Computed values

CoNb3Te6 (P6322) | r2SCAN meta-GGA | theoretical band gap 0.00 eV
monoclinic PbVI4 (C2/m, no. 12) | HSE06 hybrid DFT | theoretical band gap 2.91 eV
cubic Rb2AgPdF6 (Fm-3m, no. 225) | HSE06 hybrid DFT | theoretical band gap 0.00 eV
CuAuS4 (P21/m) | HSE06 hybrid DFT | theoretical band gap 1.19 eV
monoclinic Li2CrUSe4 (P2/m, no. 10) | HSE06 hybrid DFT | theoretical band gap 0.36 eV
rhombohedral K2BaZn3F12 (R-3m, no. 166) | HSE06 hybrid DFT | theoretical band gap 0.00 eV
rhombohedral KCu6Cl12 (R-3, no. 148) | HSE06 hybrid DFT | theoretical band gap 0.00 eV
hexagonal ordered VTe0.5Se1.5 (P-6m2, no. 187) | r2SCAN+rVV10 | theoretical band gap 0.00 eV